Calculated properties

| Compound | Space group | Case | Functional | Remark | Result |
|---|---|---|---|---|---|
| orthorhombic Ga3P2As | Cmc21 | (110) slab, 11.4 Å thin film | DFT (PBE) | - | surface energy 0.6 J/m² |
| GeSb2SeTe3 | - | 2D sheet | DFT (PBEsol) | - | a-axis lattice constant 4.136 Å; thickness t measured between outermost atomic centres 10.65 Å |
| InSb | - | (110) film, about 9 Å thick, with As for the outermost Sb | DFT-LDA | - | electron affinity 4.3 eV |
| monoclinic ordered Sb2Se0.5Te2.5 | P2/m | phosphorus-on-selenium substitution (PSe), 1 in every 4 substituted | r2SCAN+D3(BJ) | doubtful | substitution energy E_sub 1.2 eV |
| trigonal Ce2YO3 | P-3m1 | hafnium-on-yttrium substitution (HfY), 1 in every 4 substituted | DFT (PBEsol) | doubtful | substitution energy E_sub 1.4 eV |
| orthorhombic Al3GaP3As | Amm2 | - | PET-OMat-S (machine-learned potential) | - | ΔEf -0.5 eV per atom |
| rhombohedral lutetium oxyfluoride | R-3m | - | DFT (PBEsol) | - | cell volume per atom 12 Å^3/atom |
| S-phase MgCuAl2 | - | (010) slab, 9.2 Å thin film | PBE+D4 | - | work function 3.7 eV |